K2LiCuH4 in Fddd, #70; DFT-r2SCAN; electron effective mass mn* (density of states) 0.81 m₀; effective density of states in the conduction band at 300 K 1.8e+19 cm⁻³; energy difference between the first and second conduction bands 0.95 eV; mh* 2.9 m₀; hole density-of-states effective mass 4.9 m₀; effective density of states for holes at T = 300 K 2.7e+20 cm⁻³